Relaxed structures from a DFT study of WF6 adsorbed on Si-terminated tetragonal WSi2(112) precovered with 3.2 N(CH3)2 per nm²

They can include metastable forms and reference structures, such as a clean host or a free molecule. Learned potentials proposed many of the starting structures, and made any amorphous part.

A slab (C8F6H24N4Si60W25, net moment 1.4 μB), relaxed in rev-vdW-DF2 with the first 48 atoms held:
127
Lattice="12.8777 0 0 -3.2607 9.6582 0 0 0 27.5" pbc="T T F"
Si 3.079 3.092 6
Si 9.518 3.092 6
Si -0.154 6.311 6
Si 6.285 6.311 6
Si 3.051 9.531 6
Si 9.49 9.531 6
Si 5.51 2.3 6.67
Si 11.949 2.3 6.67
Si 2.276 5.519 6.67
Si 8.715 5.519 6.67
Si -0.957 8.739 6.67
Si 5.482 8.739 6.67
W 1.479 1.485 7.322
W 7.918 1.485 7.322
W 4.685 4.705 7.322
W 11.124 4.705 7.322
W 1.451 7.924 7.322
W 7.89 7.924 7.322
Si 3.887 0.671 7.973
Si 10.326 0.671 7.973
Si 0.654 3.89 7.973
Si 7.093 3.89 7.973
Si 3.86 7.109 7.973
Si 10.299 7.109 7.973
Si 3.085 3.098 8.643
Si 9.524 3.098 8.643
Si -0.148 6.317 8.643
Si 6.29 6.317 8.643
Si 3.057 9.537 8.643
Si 9.496 9.537 8.643
W 5.493 2.283 9.294
W 11.932 2.283 9.294
W 2.26 5.503 9.294
W 8.699 5.503 9.294
W -0.973 8.722 9.294
W 5.465 8.722 9.294
Si 1.462 1.468 9.946
Si 7.901 1.468 9.946
Si 4.668 4.688 9.946
Si 11.107 4.688 9.946
Si 1.435 7.907 9.946
Si 7.874 7.907 9.946
Si 3.893 0.676 10.616
Si 10.332 0.676 10.616
Si 0.66 3.896 10.616
Si 7.099 3.896 10.616
Si 3.866 7.115 10.616
Si 10.304 7.115 10.616
W 3.083 3.092 11.262
W 9.52 3.092 11.26
W -0.151 6.317 11.266
W 6.29 6.318 11.255
W 3.056 9.536 11.254
W 9.49 9.535 11.256
Si 5.503 2.297 11.886
Si 11.956 2.3 11.888
Si 2.264 5.519 11.893
Si 8.728 5.511 11.857
Si 5.477 8.75 11.855
Si -0.966 8.752 11.898
Si 7.875 7.912 12.731
Si 1.448 1.444 12.83
Si 7.892 1.461 12.775
Si 4.66 4.665 12.75
Si 11.103 4.679 12.793
Si 1.439 7.894 12.776
W 3.893 7.129 13.14
W 10.307 7.129 13.147
W 3.921 0.693 13.165
W 10.348 0.696 13.159
W 0.669 3.904 13.158
W 7.112 3.915 13.152
Si 6.232 6.253 13.846
Si 3.06 3.029 13.867
Si 9.469 3.064 13.862
Si -0.166 6.254 13.874
Si 3.037 9.463 13.855
Si 9.458 9.477 13.883
Si 8.666 5.661 14.393
Si 5.633 8.679 14.39
Si 5.691 2.264 14.533
Si 11.969 2.386 14.53
Si 2.577 5.39 14.528
Si -0.752 8.647 14.531
F 8.404 5.796 16.142
F 5.745 8.424 16.142
N 5.844 2.075 16.248
N 11.774 2.493 16.246
H 2.208 1.108 16.301
N 2.592 5.435 16.265
H 2.318 7.527 16.259
N -0.912 8.663 16.266
H 4.56 0.404 16.388
H 10.221 1.074 16.361
H 7.27 3.615 16.411
H 0.311 4.043 16.416
H -0.857 6.572 16.545
H 2.76 3.36 16.603
F 8.388 8.416 16.712
C 1.909 0.238 16.907
H 0.807 0.265 17.02
C 5.229 1.007 17.016
C 10.768 1.772 17.007
C 6.796 2.846 17.032
C -0.39 3.474 17.043
F 5.811 5.867 17.032
C 2.551 6.714 16.963
C 2.903 4.313 17.134
C -1.206 7.479 17.06
W 7.13 7.168 17.321
H -2.287 7.367 17.26
H 6.006 0.341 17.442
H 7.582 2.183 17.441
H 10.045 2.48 17.457
H -1.1 4.186 17.51
H 3.95 4.356 17.484
H 3.515 6.945 17.453
H 1.765 6.696 17.741
H 11.231 1.194 17.828
H 2.362 0.336 17.909
H 4.644 1.419 17.859
H 0.174 2.984 17.858
H 6.296 3.343 17.883
H 2.243 4.316 18.021
H -0.683 7.54 18.032
F 8.147 6.296 18.636
F 6.262 8.193 18.634

A slab (C8F6H24N4Si60W25, net moment 1.4 μB), relaxed in rev-vdW-DF2 with the first 48 atoms held:
127
Lattice="12.8777 0 0 -3.2607 9.6582 0 0 0 27.5" pbc="T T F"
Si 3.079 3.092 6
Si 9.518 3.092 6
Si -0.154 6.311 6
Si 6.285 6.311 6
Si 3.051 9.531 6
Si 9.49 9.531 6
Si 5.51 2.3 6.67
Si 11.949 2.3 6.67
Si 2.276 5.519 6.67
Si 8.715 5.519 6.67
Si -0.957 8.739 6.67
Si 5.482 8.739 6.67
W 1.479 1.485 7.322
W 7.918 1.485 7.322
W 4.685 4.705 7.322
W 11.124 4.705 7.322
W 1.451 7.924 7.322
W 7.89 7.924 7.322
Si 3.887 0.671 7.973
Si 10.326 0.671 7.973
Si 0.654 3.89 7.973
Si 7.093 3.89 7.973
Si 3.86 7.109 7.973
Si 10.299 7.109 7.973
Si 3.085 3.098 8.643
Si 9.524 3.098 8.643
Si -0.148 6.317 8.643
Si 6.29 6.317 8.643
Si 3.057 9.537 8.643
Si 9.496 9.537 8.643
W 5.493 2.283 9.294
W 11.932 2.283 9.294
W 2.26 5.503 9.294
W 8.699 5.503 9.294
W -0.973 8.722 9.294
W 5.465 8.722 9.294
Si 1.462 1.468 9.946
Si 7.901 1.468 9.946
Si 4.668 4.688 9.946
Si 11.107 4.688 9.946
Si 1.435 7.907 9.946
Si 7.874 7.907 9.946
Si 3.893 0.676 10.616
Si 10.332 0.676 10.616
Si 0.66 3.896 10.616
Si 7.099 3.896 10.616
Si 3.866 7.115 10.616
Si 10.304 7.115 10.616
W 3.083 3.092 11.262
W 9.519 3.093 11.26
W -0.151 6.317 11.267
W 6.29 6.318 11.255
W 3.056 9.536 11.254
W 9.489 9.535 11.256
Si 5.503 2.297 11.886
Si 11.956 2.3 11.888
Si 2.264 5.519 11.894
Si 8.728 5.511 11.856
Si 5.477 8.749 11.855
Si -0.966 8.752 11.898
Si 4.66 4.666 12.749
Si 7.875 7.912 12.731
Si 1.449 1.445 12.829
Si 7.892 1.461 12.776
Si 11.103 4.679 12.794
Si 1.438 7.894 12.777
W 3.893 7.129 13.14
W 10.306 7.129 13.147
W 3.921 0.693 13.164
W 10.348 0.695 13.159
W 0.669 3.904 13.159
W 7.111 3.915 13.152
Si 6.232 6.253 13.846
Si 3.061 3.029 13.866
Si 9.469 3.064 13.863
Si -0.166 6.254 13.874
Si 3.037 9.464 13.855
Si 9.459 9.477 13.883
Si 8.668 5.658 14.392
Si 5.631 8.68 14.39
Si 5.692 2.264 14.534
Si 11.97 2.384 14.53
Si 2.58 5.389 14.529
Si -0.753 8.648 14.531
F 8.403 5.797 16.141
F 5.745 8.425 16.142
N 5.841 2.074 16.249
N 11.773 2.491 16.246
H 2.204 1.11 16.297
N 2.596 5.436 16.265
H 2.328 7.528 16.261
N -0.913 8.666 16.266
H 4.564 0.397 16.385
H 10.221 1.072 16.358
H 7.258 3.622 16.418
H 0.305 4.045 16.415
H -0.859 6.575 16.547
H 2.768 3.36 16.601
F 8.386 8.416 16.71
C 1.91 0.242 16.906
H 0.808 0.267 17.024
C 5.231 1.002 17.015
C 10.763 1.773 17.005
C 6.788 2.848 17.036
C -0.396 3.477 17.043
F 5.809 5.869 17.025
C 2.554 6.714 16.964
C 2.9 4.313 17.136
C -1.202 7.484 17.064
W 7.129 7.168 17.319
H -2.282 7.375 17.274
H 6.01 0.338 17.439
H 7.579 2.189 17.443
H 10.036 2.483 17.445
H -1.11 4.188 17.505
H 3.944 4.359 17.497
H 3.516 6.94 17.459
H 1.764 6.698 17.738
H 11.221 1.201 17.832
H 2.367 0.343 17.907
H 4.644 1.41 17.859
H 0.168 2.99 17.86
H 6.286 3.34 17.889
H 2.231 4.31 18.015
H -0.67 7.545 18.031
F 8.145 6.295 18.633
F 6.259 8.188 18.634

A slab (C8F6H24N4Si60W25), relaxed in rev-vdW-DF2 with the first 48 atoms held:
127
Lattice="12.8777 0 0 -3.2607 9.6582 0 0 0 27.5" pbc="T T F"
Si 3.079 3.092 6
Si 9.518 3.092 6
Si -0.154 6.311 6
Si 6.285 6.311 6
Si 3.051 9.531 6
Si 9.49 9.531 6
Si 5.51 2.3 6.67
Si 11.949 2.3 6.67
Si 2.276 5.519 6.67
Si 8.715 5.519 6.67
Si -0.957 8.739 6.67
Si 5.482 8.739 6.67
W 1.479 1.485 7.322
W 7.918 1.485 7.322
W 4.685 4.705 7.322
W 11.124 4.705 7.322
W 1.451 7.924 7.322
W 7.89 7.924 7.322
Si 3.887 0.671 7.973
Si 10.326 0.671 7.973
Si 0.654 3.89 7.973
Si 7.093 3.89 7.973
Si 3.86 7.109 7.973
Si 10.299 7.109 7.973
Si 3.085 3.098 8.643
Si 9.524 3.098 8.643
Si -0.148 6.317 8.643
Si 6.29 6.317 8.643
Si 3.057 9.537 8.643
Si 9.496 9.537 8.643
W 5.493 2.283 9.294
W 11.932 2.283 9.294
W 2.26 5.503 9.294
W 8.699 5.503 9.294
W -0.973 8.722 9.294
W 5.465 8.722 9.294
Si 1.462 1.468 9.946
Si 7.901 1.468 9.946
Si 4.668 4.688 9.946
Si 11.107 4.688 9.946
Si 1.435 7.907 9.946
Si 7.874 7.907 9.946
Si 3.893 0.676 10.616
Si 10.332 0.676 10.616
Si 0.66 3.896 10.616
Si 7.099 3.896 10.616
Si 3.866 7.115 10.616
Si 10.304 7.115 10.616
W 3.078 3.097 11.248
W -0.156 6.308 11.226
W 3.057 9.536 11.249
W 9.527 3.096 11.264
W 6.285 6.323 11.267
W 9.497 9.536 11.258
Si 5.517 2.299 11.875
Si 11.944 2.3 11.888
Si 2.26 5.536 11.861
Si 8.714 5.527 11.894
Si -0.946 8.726 11.893
Si 5.478 8.749 11.889
Si 11.129 4.7 12.744
Si 1.461 1.46 12.764
Si 7.889 1.45 12.822
Si 4.664 4.677 12.769
Si 7.879 7.895 12.813
Si 1.361 7.847 12.871
W 7.106 3.908 13.14
W 10.343 7.129 13.14
W 3.912 0.705 13.152
W 10.356 0.695 13.167
W 0.679 3.924 13.164
W 3.878 7.139 13.162
Si 3.05 3.041 13.843
Si 9.493 3.043 13.857
Si 6.283 6.264 13.874
Si 2.996 9.481 13.853
Si 9.486 9.461 13.864
Si -0.235 6.223 14.042
Si 2.365 5.508 14.31
Si -0.757 2.262 14.533
Si 5.539 2.407 14.503
Si 8.986 5.4 14.526
Si -0.785 8.669 14.476
Si 5.597 8.737 14.531
F -0.359 6.231 15.881
N 5.375 2.563 16.211
H 8.782 1.217 16.314
N -0.649 2.168 16.252
H 6.965 3.929 16.347
N 8.886 5.429 16.259
H 8.029 7.365 16.301
N 5.338 8.77 16.253
H 11.056 0.421 16.428
H 3.698 1.308 16.36
H 0.617 3.85 16.399
H 4.906 6.713 16.472
F 1.352 8.163 16.475
H 9.965 3.642 16.555
C 8.331 0.396 16.89
C 8.123 6.469 16.935
F -1.466 9.627 16.914
H 7.239 0.581 16.953
C 4.35 1.911 17.003
C 0.187 3.069 17.038
C 6.214 3.451 16.99
C 4.724 7.668 16.984
C 11.636 1.11 17.057
C 9.52 4.463 17.139
H 3.63 7.801 17.078
W -0.416 8.023 17.118
H 7.103 6.119 17.183
F -2.104 7.31 17.42
H 1.007 2.505 17.519
H 3.722 2.661 17.52
H 5.603 4.24 17.471
H 12.425 0.537 17.574
H 10.331 4.937 17.721
H 4.796 1.256 17.77
H 10.963 1.537 17.823
H 6.73 2.896 17.796
H -0.404 3.565 17.827
H 8.742 0.414 17.915
H 8.794 4.031 17.852
H 8.62 6.772 17.868
H 5.154 7.608 18
F 0.195 6.575 18.187
F 0.196 9.097 18.529

A slab (C8F6H24N4Si60W25, net moment 1.3 μB), relaxed in rev-vdW-DF2 with the first 48 atoms held:
127
Lattice="12.8777 0 0 -3.2607 9.6582 0 0 0 27.5" pbc="T T F"
Si 3.079 3.092 6
Si 9.518 3.092 6
Si -0.154 6.311 6
Si 6.285 6.311 6
Si 3.051 9.531 6
Si 9.49 9.531 6
Si 5.51 2.3 6.67
Si 11.949 2.3 6.67
Si 2.276 5.519 6.67
Si 8.715 5.519 6.67
Si -0.957 8.739 6.67
Si 5.482 8.739 6.67
W 1.479 1.485 7.322
W 7.918 1.485 7.322
W 4.685 4.705 7.322
W 11.124 4.705 7.322
W 1.451 7.924 7.322
W 7.89 7.924 7.322
Si 3.887 0.671 7.973
Si 10.326 0.671 7.973
Si 0.654 3.89 7.973
Si 7.093 3.89 7.973
Si 3.86 7.109 7.973
Si 10.299 7.109 7.973
Si 3.085 3.098 8.643
Si 9.524 3.098 8.643
Si -0.148 6.317 8.643
Si 6.29 6.317 8.643
Si 3.057 9.537 8.643
Si 9.496 9.537 8.643
W 5.493 2.283 9.294
W 11.932 2.283 9.294
W 2.26 5.503 9.294
W 8.699 5.503 9.294
W -0.973 8.722 9.294
W 5.465 8.722 9.294
Si 1.462 1.468 9.946
Si 7.901 1.468 9.946
Si 4.668 4.688 9.946
Si 11.107 4.688 9.946
Si 1.435 7.907 9.946
Si 7.874 7.907 9.946
Si 3.893 0.676 10.616
Si 10.332 0.676 10.616
Si 0.66 3.896 10.616
Si 7.099 3.896 10.616
Si 3.866 7.115 10.616
Si 10.304 7.115 10.616
W 3.081 3.1 11.254
W 9.525 3.092 11.255
W -0.151 6.317 11.258
W 6.28 6.318 11.256
W 3.058 9.529 11.266
W 9.495 9.536 11.271
Si 11.946 2.298 11.844
Si 5.5 2.306 11.888
Si 2.282 5.529 11.86
Si 8.707 5.529 11.885
Si -0.954 8.731 11.897
Si 5.48 8.733 11.891
Si 1.466 1.469 12.763
Si 7.901 1.451 12.771
Si 4.665 4.671 12.795
Si 11.1 4.681 12.768
Si 1.421 7.914 12.789
Si 7.864 7.887 12.798
W 3.902 0.694 13.15
W 0.675 3.914 13.141
W 7.122 3.908 13.133
W 10.358 0.69 13.167
W 3.876 7.133 13.181
W 10.309 7.116 13.151
Si 9.496 3.041 13.849
Si 3.056 3.044 13.873
Si 6.263 6.24 13.864
Si -0.212 6.297 13.864
Si 3.018 9.495 13.877
Si 9.472 9.489 13.872
Si 12.031 2.347 14.366
Si 2.265 5.54 14.402
Si 5.714 2.269 14.507
Si 8.911 5.42 14.523
Si 5.613 8.738 14.535
Si -0.998 8.901 14.552
F -0.706 2.417 16.099
F 1.964 5.311 16.13
N 5.623 2.396 16.237
H 5.864 4.493 16.232
N 8.885 5.314 16.251
H 0.948 7.905 16.297
N 5.566 8.701 16.264
N -0.952 8.837 16.293
H 10.14 0.678 16.448
H 8.35 3.275 16.423
H 4.242 7.065 16.373
H 9.301 7.362 16.404
H 0.435 0.092 16.646
H 5.407 0.338 16.602
F 2.003 2.677 16.758
C 5.406 3.703 16.846
F -0.785 5.032 16.75
H 4.327 3.925 16.956
C 8.772 4.091 17.029
C 4.769 7.764 17.038
C 0.126 8.148 16.987
C 5.187 1.3 17.084
C 9.171 6.487 17.055
C 6.295 9.657 17.083
W 0.628 3.879 17.195
C -1.957 9.364 17.199
H 4.101 1.347 17.289
H 9.758 3.774 17.418
H -0.235 7.206 17.437
H 10.096 6.351 17.645
H 8.861 0.604 17.696
H 5.41 7.178 17.725
H 4.014 8.294 17.65
H 1.712 0.535 17.802
H 8.34 6.693 17.758
H 0.534 8.773 17.801
H 6.989 9.139 17.772
H 5.861 3.733 17.851
H 8.103 4.248 17.894
H -2.306 8.584 17.9
H 5.725 1.332 18.05
F -0.239 2.863 18.518
F 1.463 4.885 18.537

A slab (C8F6H24N4Si60W25), relaxed in rev-vdW-DF2 with the first 48 atoms held:
127
Lattice="12.8777 0 0 -3.2607 9.6582 0 0 0 27.5" pbc="T T F"
Si 3.079 3.092 6
Si 9.518 3.092 6
Si -0.154 6.311 6
Si 6.285 6.311 6
Si 3.051 9.531 6
Si 9.49 9.531 6
Si 5.51 2.3 6.67
Si 11.949 2.3 6.67
Si 2.276 5.519 6.67
Si 8.715 5.519 6.67
Si -0.957 8.739 6.67
Si 5.482 8.739 6.67
W 1.479 1.485 7.322
W 7.918 1.485 7.322
W 4.685 4.705 7.322
W 11.124 4.705 7.322
W 1.451 7.924 7.322
W 7.89 7.924 7.322
Si 3.887 0.671 7.973
Si 10.326 0.671 7.973
Si 0.654 3.89 7.973
Si 7.093 3.89 7.973
Si 3.86 7.109 7.973
Si 10.299 7.109 7.973
Si 3.085 3.098 8.643
Si 9.524 3.098 8.643
Si -0.148 6.317 8.643
Si 6.29 6.317 8.643
Si 3.057 9.537 8.643
Si 9.496 9.537 8.643
W 5.493 2.283 9.294
W 11.932 2.283 9.294
W 2.26 5.503 9.294
W 8.699 5.503 9.294
W -0.973 8.722 9.294
W 5.465 8.722 9.294
Si 1.462 1.468 9.946
Si 7.901 1.468 9.946
Si 4.668 4.688 9.946
Si 11.107 4.688 9.946
Si 1.435 7.907 9.946
Si 7.874 7.907 9.946
Si 3.893 0.676 10.616
Si 10.332 0.676 10.616
Si 0.66 3.896 10.616
Si 7.099 3.896 10.616
Si 3.866 7.115 10.616
Si 10.304 7.115 10.616
W 3.078 3.097 11.248
W -0.157 6.308 11.224
W 9.495 9.535 11.249
W 9.526 3.099 11.265
W 6.288 6.322 11.267
W 3.055 9.535 11.251
Si 5.517 2.299 11.88
Si 11.94 2.304 11.885
Si 2.26 5.54 11.86
Si 8.717 5.529 11.897
Si -0.938 8.723 11.895
Si 5.476 8.749 11.887
Si 1.458 1.462 12.755
Si 7.884 1.454 12.821
Si 4.663 4.68 12.765
Si 11.129 4.701 12.752
Si 7.874 7.889 12.812
Si 1.36 7.85 12.883
W 7.105 3.908 13.143
W 3.906 0.704 13.153
W 10.35 0.696 13.164
W 0.678 3.921 13.161
W 3.883 7.138 13.16
W 10.349 7.139 13.152
Si 3.047 3.049 13.842
Si 9.457 9.477 13.83
Si 9.49 3.044 13.861
Si 6.281 6.26 13.877
Si 2.986 9.482 13.853
Si -0.224 6.244 14.012
Si 2.355 5.516 14.308
Si -0.754 2.26 14.529
Si 5.509 2.432 14.518
Si 8.988 5.409 14.531
Si 5.593 8.735 14.525
Si -0.921 8.835 14.537
F -0.221 6.316 15.908
F 1.87 0.089 16.201
N -0.639 2.146 16.249
N 5.371 2.595 16.231
N 5.342 8.755 16.249
H 8.812 1.199 16.328
H 7.094 3.796 16.345
N 8.906 5.449 16.266
H 7.968 7.346 16.307
H 11.099 0.375 16.413
H 3.545 1.566 16.418
H 0.597 3.849 16.41
H 4.904 6.699 16.459
H 10.097 3.732 16.562
F 1.323 8.584 16.631
C 8.348 0.379 16.897
C 8.106 6.459 16.944
H 7.259 0.578 16.956
C 11.691 1.054 17.041
C 4.281 2.084 17.041
C 0.197 3.043 17.038
C 6.311 3.387 16.999
C 4.711 7.654 16.967
H 3.615 7.787 17.038
W -0.427 8.072 17.05
C 9.59 4.517 17.145
H 7.105 6.069 17.207
F -2.168 7.493 17.298
H 12.507 0.477 17.514
H 1.039 2.485 17.488
H 5.791 4.228 17.497
H 3.769 2.916 17.563
H 10.358 5.037 17.746
H 4.647 1.38 17.809
H 11.04 1.446 17.844
H 6.787 2.778 17.792
H 8.885 4.029 17.845
H 8.756 0.385 17.923
H -0.387 3.503 17.855
H 8.601 6.788 17.87
H 5.118 7.594 17.992
F 0.262 6.753 18.217
F -0.498 9.348 18.427

A slab (C8F6H24N4Si60W25, net moment 0.5 μB), relaxed in rev-vdW-DF2 with the first 48 atoms held:
127
Lattice="12.8777 0 0 -3.2607 9.6582 0 0 0 27.5" pbc="T T F"
Si 3.079 3.092 6
Si 9.518 3.092 6
Si -0.154 6.311 6
Si 6.285 6.311 6
Si 3.051 9.531 6
Si 9.49 9.531 6
Si 5.51 2.3 6.67
Si 11.949 2.3 6.67
Si 2.276 5.519 6.67
Si 8.715 5.519 6.67
Si -0.957 8.739 6.67
Si 5.482 8.739 6.67
W 1.479 1.485 7.322
W 7.918 1.485 7.322
W 4.685 4.705 7.322
W 11.124 4.705 7.322
W 1.451 7.924 7.322
W 7.89 7.924 7.322
Si 3.887 0.671 7.973
Si 10.326 0.671 7.973
Si 0.654 3.89 7.973
Si 7.093 3.89 7.973
Si 3.86 7.109 7.973
Si 10.299 7.109 7.973
Si 3.085 3.098 8.643
Si 9.524 3.098 8.643
Si -0.148 6.317 8.643
Si 6.29 6.317 8.643
Si 3.057 9.537 8.643
Si 9.496 9.537 8.643
W 5.493 2.283 9.294
W 11.932 2.283 9.294
W 2.26 5.503 9.294
W 8.699 5.503 9.294
W -0.973 8.722 9.294
W 5.465 8.722 9.294
Si 1.462 1.468 9.946
Si 7.901 1.468 9.946
Si 4.668 4.688 9.946
Si 11.107 4.688 9.946
Si 1.435 7.907 9.946
Si 7.874 7.907 9.946
Si 3.893 0.676 10.616
Si 10.332 0.676 10.616
Si 0.66 3.896 10.616
Si 7.099 3.896 10.616
Si 3.866 7.115 10.616
Si 10.304 7.115 10.616
W 3.055 9.533 11.247
W 3.085 3.096 11.265
W 9.52 3.089 11.255
W -0.154 6.319 11.266
W 6.288 6.314 11.254
W 9.488 9.532 11.261
Si 5.506 2.3 11.881
Si 11.952 2.301 11.882
Si 2.271 5.521 11.882
Si 8.715 5.526 11.872
Si -0.964 8.749 11.892
Si 5.487 8.738 11.869
Si 1.452 1.442 12.827
Si 7.887 1.46 12.765
Si 4.67 4.68 12.788
Si 11.106 4.668 12.781
Si 1.442 7.894 12.776
Si 7.872 7.9 12.776
W 3.888 7.134 13.149
W 3.92 0.693 13.164
W 10.355 0.707 13.172
W 0.67 3.905 13.154
W 7.116 3.911 13.16
W 10.325 7.134 13.159
Si 3.026 9.485 13.848
Si 3.059 3.031 13.869
Si 9.493 3.038 13.864
Si -0.148 6.257 13.867
Si 6.274 6.273 13.87
Si 9.478 9.482 13.881
Si 8.864 5.469 14.344
Si 5.524 8.761 14.338
Si 5.668 2.27 14.529
Si 12.067 2.322 14.534
Si 2.515 5.403 14.51
Si -0.715 8.639 14.532
N 5.809 2.148 16.246
N 11.877 2.395 16.247
N 2.534 5.495 16.245
H 2.068 7.555 16.214
H 2.226 1.08 16.329
N -0.904 8.632 16.264
H 4.622 0.41 16.427
H 10.52 0.784 16.37
H 7.056 3.843 16.396
H 0.292 4.051 16.433
H -0.882 6.537 16.535
H 2.904 3.451 16.623
F 7.953 7.909 16.62
C 1.907 0.202 16.912
F 5.934 6.225 16.906
C 2.478 6.798 16.899
H 0.802 0.23 16.995
C 5.262 1.059 17.04
C 10.951 1.569 17.005
C 6.687 3.018 17.018
C -1.291 7.441 17.01
C -0.374 3.432 17.051
C 2.971 4.427 17.13
H -2.39 7.329 17.076
H 3.477 7.137 17.234
H 10.123 2.181 17.414
H 7.555 2.452 17.409
H 6.077 0.445 17.471
H -1.141 4.088 17.507
H 4.019 4.575 17.45
H 1.817 6.744 17.783
H 2.33 0.279 17.929
H 11.464 1.086 17.856
H 4.66 1.454 17.879
H 0.216 2.984 17.873
H 6.148 3.448 17.881
H 2.337 4.392 18.034
H -0.887 7.499 18.037
F 5.805 8.626 17.993
F 8.247 5.765 18.127
W 7.03 7.2 18.103
F 8.124 8.191 19.258
F 6.089 6.466 19.546

A slab (C8H24N4Si60W24), relaxed in rev-vdW-DF2 with the first 48 atoms held:
120
Lattice="12.8777 0 0 -3.2607 9.6582 0 0 0 27.5" pbc="T T F"
Si 3.079 3.092 6
Si 9.518 3.092 6
Si -0.154 6.311 6
Si 6.285 6.311 6
Si 3.051 9.531 6
Si 9.49 9.531 6
Si 5.51 2.3 6.67
Si 11.949 2.3 6.67
Si 2.276 5.519 6.67
Si 8.715 5.519 6.67
Si -0.957 8.739 6.67
Si 5.482 8.739 6.67
W 1.479 1.485 7.322
W 7.918 1.485 7.322
W 4.685 4.705 7.322
W 11.124 4.705 7.322
W 1.451 7.924 7.322
W 7.89 7.924 7.322
Si 3.887 0.671 7.973
Si 10.326 0.671 7.973
Si 0.654 3.89 7.973
Si 7.093 3.89 7.973
Si 3.86 7.109 7.973
Si 10.299 7.109 7.973
Si 3.085 3.098 8.643
Si 9.524 3.098 8.643
Si -0.148 6.317 8.643
Si 6.29 6.317 8.643
Si 3.057 9.537 8.643
Si 9.496 9.537 8.643
W 5.493 2.283 9.294
W 11.932 2.283 9.294
W 2.26 5.503 9.294
W 8.699 5.503 9.294
W -0.973 8.722 9.294
W 5.465 8.722 9.294
Si 1.462 1.468 9.946
Si 7.901 1.468 9.946
Si 4.668 4.688 9.946
Si 11.107 4.688 9.946
Si 1.435 7.907 9.946
Si 7.874 7.907 9.946
Si 3.893 0.676 10.616
Si 10.332 0.676 10.616
Si 0.66 3.896 10.616
Si 7.099 3.896 10.616
Si 3.866 7.115 10.616
Si 10.304 7.115 10.616
W 3.084 3.095 11.257
W 9.521 3.092 11.258
W -0.156 6.316 11.265
W 6.288 6.314 11.258
W 3.056 9.531 11.251
W 9.491 9.533 11.269
Si 5.506 2.303 11.876
Si 11.941 2.308 11.891
Si 2.276 5.519 11.879
Si 8.716 5.527 11.875
Si -0.961 8.741 11.887
Si 5.486 8.736 11.876
Si 1.471 1.452 12.78
Si 7.889 1.462 12.762
Si 4.666 4.673 12.798
Si 11.112 4.667 12.787
Si 1.437 7.887 12.78
Si 7.871 7.899 12.77
W 3.919 0.686 13.154
W 10.347 0.697 13.162
W 0.683 3.911 13.159
W 7.116 3.911 13.155
W 3.885 7.13 13.165
W 10.326 7.14 13.174
Si 3.03 9.488 13.843
Si 3.071 3.02 13.859
Si 9.504 3.025 13.875
Si -0.149 6.258 13.869
Si 6.276 6.27 13.867
Si 9.491 9.49 13.872
Si 8.876 5.447 14.347
Si 5.538 8.762 14.354
Si -0.675 2.203 14.521
Si 5.687 2.235 14.509
Si 2.475 5.433 14.517
Si -0.702 8.655 14.526
N 5.797 2.189 16.246
N 11.941 2.259 16.251
H -0.643 4.344 16.314
N 2.548 5.395 16.252
N -0.873 8.694 16.259
H 2.87 1.085 16.357
H 6.386 4.208 16.358
H 3.357 7.334 16.361
H 5.194 0.179 16.482
H 11.501 0.21 16.507
H 1.719 3.466 16.464
H -1.456 6.68 16.477
C 2.339 0.321 16.944
C -1.165 3.555 16.874
H 10.63 3.807 16.896
C 5.695 0.98 17.045
C 11.279 1.183 16.969
H 10.174 1.307 16.973
C 6.338 3.313 16.994
C 3.089 6.5 17.024
C -1.515 7.634 17.017
H 1.296 0.666 17.086
C 2.215 4.241 17.067
H -2.588 7.85 17.201
H 6.698 0.618 17.35
H 7.361 3.101 17.367
H 3.125 3.801 17.522
H 3.997 6.195 17.581
H 2.346 6.864 17.761
H 2.815 0.246 17.938
H 5.699 3.537 17.869
H -0.796 3.555 17.916
H 1.531 4.526 17.889
H 5.112 1.169 17.965
H 11.626 1.16 18.018
H -1.018 7.514 17.998
